Computed values

Ru3Ta2Ti (P4/mmm) was studied in MACE-MPA-0 (machine-learned potential), where its bulk modulus equals 221 GPa.